Calculated properties

DFT-r2SCAN predicts that a (100) slab of V2Pd5 intermetallic [C2/c, no. 15] (12.1 Å film) has a density of states within about 0.2 eV of the Fermi level of 0.866 states/eV per atom, a spin polarisation near the Fermi level of 44.34 % and a largest spin moment on one atom of 1.817 μB.
DFT-r2SCAN gives NbWMo [C2/m] a density of states within about 0.2 eV of the Fermi level of 0.468 states/eV per atom.